Calculated properties

Task: estimate the r2SCAN meta-GGA result for rhombohedral cesium hexachloroantimonate (space group R-3, no. 148) (biaxial ε∥ = +1.2%, (0001) plane).
Answer: E_strain 0.521 meV atom⁻¹ and avg. in-plane stress (+ = tension) 0.213 GPa

Task: estimate the r2SCAN meta-GGA result for monoclinic SrLaO4 (space group Cm, no. 8) (biaxial ε∥ = +2.25%, (100) plane).
Answer: E_strain 4.186 meV atom⁻¹ and avg. in-plane stress (+ = tension) 1.783 GPa

Task: estimate the GGA-PBEsol result for tetragonal SiGe9 (space group I-4m2, no. 119) (+1.6% [110] uniaxial strain).
Answer: E_strain 1.736 meV atom⁻¹ and uniaxial stress (tension positive) 1.561 GPa

Q: What does GGA-PBEsol give for InGa3N4 (space group P-43m) (+2% uniaxial strain along [110], other dimensions held)?
A: The E_strain is 4.150 meV atom⁻¹ and the uniaxial stress (tension positive) is 6.016 GPa.